## GaAsO4 (01-12) covered by Mo5Ge3 (110)
r2SCAN+rVV10 results
remark: this method failed a lab check: work of separation
ideal work of separation (W_sep): 1.79 J/m2

## Fm-3m NaH(100) on P63/mmc InSe(0001)
r2SCAN+rVV10 results
ideal work of separation (W_sep): 0.220 J/m2
minimum distance across the interface d_min: 3.11 Å
potential step due to the interface dipole: -0.194 eV